DFT results

[r²SCAN+D3(BJ)] rutile GeO2, Pd_Ge, 1 in 16 (remark: doubtful: it includes the strain energy of another functional's geometry): energy of substitution = 4.37 eV
[r²SCAN+rVV10] monoclinic AgSn2As3 [Cc, No. 9], In_Sn (site 2 of 2), 1 in 12 (remark: doubtful: it includes the strain energy of another functional's geometry): energy of substitution = -0.22 eV